DFT results

| Formula | Case | Functional | Remark | Shortest Si-Si bond distance [Å] | Longest Si–Si bond length [Å] | Si–Si bond length to the adsorbate [Å] |
|---|---|---|---|---|---|---|
| Si(100)-(2×1), with one H on each dimer atom | surface Si atom (bonded to 3 Si, and to Si of the adsorbate; 0.1 Å above the adsorbate-free surface's top heavy atom) beside the adsorbed product of the step Si-H* + SiH(NMe2)3 → Si-SiH(NMe2)2* + HNMe2, coverage 0.85 per nm² | r2SCAN+rVV10 | the product may have lower forms | 2.36 | 2.42 | 2.36 |